First-principles data

Calculations on a P_i center in baddeleyite-type hafnium oxide (charge state +3) with DFT (PBEsol) yield a separation between phosphorus and its 4th closest neighboring oxygen atom of 2.46 Å and a P–O stretching force constant for the 4th nearest O atom of -0.8 eV/Å².